EAM (force field) run on tetragonal Ta₅Pd₂ [I4/mmm], +0.8% biaxial strain in the (001) plane (remark: without LO-TO splitting) finished: top optical phonon = 156 cm-1
GGA-PBEsol run on rutile-type MgH₂ (remark: without LO-TO splitting) finished: top optical phonon = 1485 cm-1